DFT results

| compound | case | method | Seebeck coefficient with 10¹⁹ holes per cm³ at 300 K by AMSET [μV/K] |
|---|---|---|---|
| 2H-tungsten diselenide | temperature: 300, carriers: holes, doping: 19 | AMSET in r2SCAN with spin-orbit coupling | 321 |